{"formula": "BaSi/Ge(111) contact", "xc": "r²SCAN", "specific interface energy γ_i [J/m2]": -0.337}
{"formula": "Si2N2O(010) on top of AlTaO4(010)", "xc": "r2SCAN+rVV10", "work of separation [J/m2]": 2.90, "shortest nearest-neighbor distance across the interface [Å]": 1.72, "interface dipole (ID) [eV]": 1.67}
{"formula": "AuSn(0001) on top of Ag3PS4(010)", "xc": "r2SCAN+rVV10", "shortest nearest-neighbor distance across the interface [Å]": 2.39, "interface dipole (ID) [eV]": -0.369}
{"formula": "Fm-3m AgCl(100) on F-43m InP(100)", "xc": "r2SCAN+rVV10 with HSE06 band edges", "valence band offset E_v(AgCl) − E_v(InP) [eV]": -0.550, "conduction band offset E_c(AgCl) − E_c(InP) [eV]": 0.427}